{"formula": "orthorhombic IrPt₃Ag₄As", "sg": "Amm2, #38", "case": "temperature: 700, phases: crystal", "xc": "r2SCAN+rVV10", "volume of the crystal at 700 K, by ab initio dynamics [Å³ per atom]": 16.68}